{"formula": "MgZnGeO4", "sg": "Cmc2_1", "xc": "MS1", "remark": "doubtful: the cell and its end members may not have kept one structure", "energy of mixing from Mg2GeO4 and Zn2GeO4 in the Cmc21 structure [meV/atom]": 0.152}